SCAN gives titanium on the antimony site (site 2 of 3) in a sheet of BiSb3Se2Te4 (1 out of 6) (remark: doubtful) an ionization potential (IP) of 4.58 eV.
DFT-r2SCAN predicts that the Na3As-type Li3P(11-20) surface (6.3 Å thin film) has an ionization potential (IP) of 4.22 eV.
DFT-PBEsol gives the (010) surface of Bi3SbSeTe5 (Cm) (4.3 Å film) an ionization potential (IP) of 4.79 eV.
DFT (LDA) gives the Li2Bi2Se3S(100) surface (Imm2) (5.6 Å thin film) an ionization potential (IP) of 5.07 eV.
DFT-PBE predicts that a sheet of 2H-WTe2 (P63/mmc) (2 layers) has an ionization potential (IP) of 4.63 eV.
DFT-PBE gives the Zn3SeTe2(11-20) surface (P3m1) (8.5 Å thin film) an ionization potential (IP) of 5.37 eV.
rSCAN predicts that a (010)-oriented film of lead telluride PbTe (thickness of about 8 Å, with substitution of the outermost Te by Se) has an ionization potential (IP) of 5.10 eV.
In the lab, AlN (P63mc) shows an ionisation energy of 9.5 eV (air-exposed epitaxial film, unchanged after sputter and anneal, synchrotron ARUPS). DFT-PBE predicts that the layered hexagonal AlN(0001) surface (6.3 Å thin film) has an ionization potential (IP) of 5.42 eV.
DFT-PBEsol gives the CdHgSTe(11-20) surface (R3m) (8.7 Å thin film) an ionization potential (IP) of 5.39 eV.
DFT-HSE06 gives a sheet of BN (P-6m2) (2 layers) (remark: doubtful) an ionization potential (IP) of 6.69 eV.
In the lab, SiO2 (amorphous) shows an ionisation energy of 9.4 eV. HSE06@PBE predicts that the (0001) surface of alpha-quartz SiO2 (P3221) (5.5 Å film) has an ionization potential (IP) of 9.64 eV.
TPSS predicts that the (10-10) surface of BaCl2 (P-62m) (20.8 Å film) has an ionization potential (IP) of 6.90 eV.